Computed values

When the (111) surface of cubic Al3Sc (space group Pm-3m) (L12 structure, 16.5 Å slab, relaxed in the 1×1 cell, cut between atomic planes 2.36 Å apart, with Al and Sc outermost on both sides, for the Al atom 2.44 Å below the outermost atom) is calculated with r²SCAN, the out-of-plane displacement Δz from the bulk site (positive outward) is 0.03 angstrom, the in-plane displacement from the bulk position is 0.03 angstrom, the Bader effective charge Q is -0.47 e and the minimum Al-Sc distance is 2.838 angstrom.
When the step along [010] on the Al-terminated (100) surface of cubic NiAl (space group Pm-3m) (unreconstructed, one layer high, from the vicinal (401) surface with terraces 11.4 Å wide, second lowest-energy edge termination in PBEsol at midway chemical potentials, whose least coordinated atom is Al with 6 neighbours, with 0.5 more Al atoms per period than the crystal and its terraces would have, for the Al atom with 12 neighbours within 2.98 Å) is calculated with GGA-PBEsol, the outward displacement from the bulk position normal to the vicinal surface is -0.16 angstrom and the average change from bulk in the lengths of bonds to neighboring atoms is -2.0 %.
We ran GGA-PBEsol on the A-type step on the (111) surface of CoSi2 (fluorite structure, unreconstructed, terrace ending in a whole Si-Co-Si layer, one layer high, from the vicinal (223) surface with terraces 15.2 Å wide, second lowest-energy edge termination in PBEsol at midway chemical potentials, whose least coordinated atom is Si with 5 neighbours, stoichiometric, for the Si atom with 9 neighbours within 2.76 Å) and found that its outward displacement from the bulk position normal to the vicinal surface is -0.01 angstrom and its average change from bulk in the lengths of bonds to neighboring atoms is -0.8 %.
We ran GGA-PBEsol on the open step along [11-2] on the (111) surface of NiSi2 (fluorite structure, unreconstructed, terrace ending in a whole Si-Ni-Si layer, one layer high, from the vicinal (132) surface with terraces 7.6 Å wide, second lowest-energy edge termination in PBEsol at midway chemical potentials, whose least coordinated atom is Si with 5 neighbours, with 1 more Si atom per period than the crystal and its terraces would have, mean over the Si atoms with 8 neighbours within 2.80 Å) and found that its outward displacement from the bulk position normal to the vicinal surface is 0.15 angstrom and its average change from bulk in the lengths of bonds to neighboring atoms is 0.6 %.
When the (11-22) surface of hexagonal TaN (space group P-6m2) (WC-type structure, 15.4 Å slab, relaxed in the 1×1 cell, cut between atomic planes 1.03 Å apart, with Ta and N outermost on both sides, for the Ta atom 0.02 Å below the outermost atom) is calculated with r²SCAN, the out-of-plane displacement Δz from the bulk site (positive outward) is -0.05 angstrom, the in-plane displacement from the bulk position is 0.07 angstrom, the Bader effective charge Q is 1.42 e and the minimum Ta-N distance is 1.974 angstrom.
We ran r²SCAN on the (10-11) surface of trigonal SiO2 (space group P3121) (α-quartz structure, 16.7 Å slab, relaxed in the 1×1 cell, a corrugated cut whose sides interlock by 0.76 Å, with O outermost on both sides, for the outermost O atom) (remark: the slab may have begun to change phase, so it may depend on the thickness; the indices depend on the axes' setting, which may be turned 180° about c from the usual one) and found that its out-of-plane displacement Δz from the bulk site (positive outward) is -1.06 angstrom, its in-plane displacement from the bulk position is 1.46 angstrom, its Bader effective charge Q is -1.60 e and its minimum O-Si distance is 1.672 angstrom.
When the A step (close-packed, with a square microfacet) on the (111) surface of Al (space group Fm-3m) (unreconstructed, one layer high, from the vicinal (112) surface with terraces 6.6 Å wide, for the Al atom with 9 neighbours within 3.41 Å) is calculated with GGA-PBEsol, the outward displacement from the bulk position normal to the vicinal surface is -0.02 angstrom and the average change from bulk in the lengths of bonds to neighboring atoms is -0.6 %.
When the [1-11] step on the (110) surface of MoSi2 (C11b structure, unreconstructed, one layer high, from the vicinal (4 3 -1) surface with terraces 13.7 Å wide, lowest-energy edge termination in PBEsol at midway chemical potentials, whose least coordinated atom is Si with 5 neighbours, stoichiometric, for the Mo atom with 9 neighbours within 3.13 Å) is calculated with GGA-PBEsol, the outward displacement from the bulk position normal to the vicinal surface is 0.00 angstrom, the average change from bulk in the lengths of bonds to neighboring atoms is -0.2 % and the mean energy of the filled d states (E_F set to zero) is -2.60 eV.
When the (100) surface of cubic Ru (space group Fm-3m) (17.0 Å slab, relaxed in the 1×1 cell, cut between atomic planes 1.89 Å apart, for the outermost Ru atom) is calculated with r²SCAN (remark: r2SCAN probably overstates the clean faces' magnetism), the out-of-plane displacement Δz from the bulk site (positive outward) is -0.11 angstrom, the in-plane displacement from the bulk position is 0.00 angstrom, the Bader effective charge Q is -0.05 e and the closest Ru–Ru separation is 2.578 angstrom.
When the step along [01-1] (that of faces tilted towards (111)) on the (211) surface of Mo (space group Im-3m) (unreconstructed, one layer high, from the vicinal (855) surface with terraces 11.7 Å wide, for the Mo atom with 7 neighbours within 3.25 Å) is calculated with GGA-PBEsol, the outward displacement from the bulk position normal to the vicinal surface is -0.27 angstrom, the average change from bulk in the lengths of bonds to neighboring atoms is -4.6 % and the mean energy of the filled d states (E_F set to zero) is -2.11 eV.
We ran r²SCAN on the (001) surface of tetragonal WSi2 (space group I4/mmm) (C11b structure, 15.6 Å slab, relaxed in the 1×1 cell, cut between atomic planes 1.32 Å apart, with Si outermost on both sides, for the outermost Si atom) and found that its out-of-plane displacement Δz from the bulk site (positive outward) is -0.07 angstrom, its in-plane displacement from the bulk position is 0.00 angstrom, its Bader effective charge Q is -0.09 e and its closest Si–Si separation is 2.515 angstrom.
When the step along [010] on the Al-terminated (100) surface of cubic RuAl (space group Pm-3m) (unreconstructed, one layer high, from the vicinal (501) surface with terraces 14.9 Å wide, second lowest-energy edge termination in PBEsol at midway chemical potentials, whose least coordinated atom is Al with 8 neighbours, with 0.5 fewer Al atoms per period than the crystal and its terraces would have, for the Al atom with 8 neighbours within 3.09 Å) is calculated with GGA-PBEsol, the outward displacement from the bulk position normal to the vicinal surface is -0.16 angstrom and the average change from bulk in the lengths of bonds to neighboring atoms is -2.4 %.
We ran GGA-PBEsol on the step along [011] on the (100) surface of Cu (space group Fm-3m) (unreconstructed, one layer high, from the vicinal (11 -1 1) surface with terraces 13.9 Å wide, for the Cu atom with 10 neighbours within 3.03 Å) and found that its outward displacement from the bulk position normal to the vicinal surface is 0.06 angstrom, its average change from bulk in the lengths of bonds to neighboring atoms is 0.0 % and its mean energy of the filled d states (E_F set to zero) is -2.66 eV.
When the (0001) surface of hexagonal Be (space group P63/mmc) (17.8 Å slab, relaxed in the 1×1 cell, cut between atomic planes 1.78 Å apart, for the outermost Be atom) is calculated with r²SCAN, the out-of-plane displacement Δz from the bulk site (positive outward) is 0.11 angstrom, the in-plane displacement from the bulk position is 0.00 angstrom and the closest Be–Be separation is 2.262 angstrom.
We ran GGA-PBEsol on the [1-11] step on the (110) surface of cubic Ta (space group Im-3m) (unreconstructed, one layer high, from the vicinal (5 4 -1) surface with terraces 12.1 Å wide, for the Ta atom with 12 neighbours within 3.41 Å) and found that its outward displacement from the bulk position normal to the vicinal surface is 0.05 angstrom, its average change from bulk in the lengths of bonds to neighboring atoms is -0.2 % and its mean energy of the filled d states (E_F set to zero) is -1.66 eV.
When the (001) surface of orthorhombic NiSi (space group Pnma) (MnP-type structure, axes b < a < c, 16.7 Å slab, relaxed in the 1×1 cell, cut between atomic planes 0.93 Å apart, with Si outermost on both sides, for the outermost Si atom) is calculated with r²SCAN, the out-of-plane displacement Δz from the bulk site (positive outward) is -0.19 angstrom, the in-plane displacement from the bulk position is 0.05 angstrom, the Bader effective charge Q is 0.49 e and the minimum Si-Ni distance is 2.241 angstrom.
We ran r²SCAN on the (100) surface of cubic NbC (space group Fm-3m) (15.7 Å slab, relaxed in the 1×1 cell, cut between atomic planes 2.24 Å apart, with Nb and C outermost on both sides, for the Nb atom 0.18 Å below the outermost atom) and found that its out-of-plane displacement Δz from the bulk site (positive outward) is -0.17 angstrom, its in-plane displacement from the bulk position is 0.00 angstrom, its Bader effective charge Q is 1.81 e and its minimum Nb-C distance is 2.053 angstrom.
We ran GGA-PBEsol on the [011] step on the (100) surface of cubic TiN (space group Fm-3m) (unreconstructed, one layer high, from the vicinal (5 -1 1) surface with terraces 7.4 Å wide, lowest-energy edge termination in PBEsol at midway chemical potentials, whose least coordinated atom is N with 3 neighbours, with 0.5 more N atoms per period than the crystal and its terraces would have, mean over the N atoms with 5 neighbours within 2.53 Å) and found that its outward displacement from the bulk position normal to the vicinal surface is 0.01 angstrom and its average change from bulk in the lengths of bonds to neighboring atoms is -0.2 %.
When the (01-12) surface of AlN (space group P63mc) (wurtzite structure, 18.3 Å slab, relaxed in the 1×1 cell, a corrugated cut whose sides interlock by 0.61 Å, with N outermost on both sides, on one of the slab's two faces, for the Al atom 1.68 Å below the outermost atom) is calculated with r²SCAN (remark: may depend on the slab's thickness), the out-of-plane displacement Δz from the bulk site (positive outward) is -0.04 angstrom, the in-plane displacement from the bulk position is 0.07 angstrom, the Bader effective charge Q is 2.39 e, the minimum Al-N distance is 1.825 angstrom and the local magnetic moment is 0.00 μ_B.
When the [010] step on the (100) surface of cubic Rh (space group Fm-3m) (unreconstructed, one layer high, from the vicinal (401) surface with terraces 7.5 Å wide, for the Rh atom with 6 neighbours within 3.20 Å) is calculated with GGA-PBEsol, the outward displacement from the bulk position normal to the vicinal surface is -0.15 angstrom, the average change from bulk in the lengths of bonds to neighboring atoms is -2.8 % and the mean energy of the filled d states (E_F set to zero) is -2.19 eV.
When the step along [1-11] on the (110) surface of W (space group Im-3m) (unreconstructed, one layer high, from the vicinal (4 3 -1) surface with terraces 9.0 Å wide, for the W atom with 12 neighbours within 3.28 Å) is calculated with GGA-PBEsol, the outward displacement from the bulk position normal to the vicinal surface is 0.05 angstrom, the average change from bulk in the lengths of bonds to neighboring atoms is -0.2 % and the mean energy of the filled d states (E_F set to zero) is -2.65 eV.
When the A-type step on the (111) surface of cubic Ir (space group Fm-3m) (unreconstructed, one layer high, from the vicinal (335) surface with terraces 8.6 Å wide, mean over the Ir atoms with 9 neighbours within 3.25 Å) is calculated with GGA-PBEsol, the outward displacement from the bulk position normal to the vicinal surface is -0.08 angstrom, the average change from bulk in the lengths of bonds to neighboring atoms is -1.1 % and the mean energy of the filled d states (E_F set to zero) is -3.25 eV.
When the (100) surface of cubic MgAl2O4 (space group Fd-3m) (spinel structure, 16.2 Å slab, relaxed in the 1×1 cell, a corrugated cut whose sides interlock by 0.22 Å, with O outermost on both sides, for the outermost O atom) is calculated with r²SCAN (remark: the slab may have begun to change phase, so it may depend on the thickness), the out-of-plane displacement Δz from the bulk site (positive outward) is 0.19 angstrom, the in-plane displacement from the bulk position is 0.27 angstrom, the Bader effective charge Q is -1.63 e and the minimum O-Al distance is 1.681 angstrom.
We ran r²SCAN on the (100) surface of cubic HfN (space group Fm-3m) (15.8 Å slab, relaxed in the 1×1 cell, cut between atomic planes 2.26 Å apart, with Hf and N outermost on both sides, for the Hf atom 2.35 Å below the outermost atom) and found that its out-of-plane displacement Δz from the bulk site (positive outward) is -0.02 angstrom, its in-plane displacement from the bulk position is 0.00 angstrom, its Bader effective charge Q is 1.87 e and its minimum Hf-N distance is 2.262 angstrom.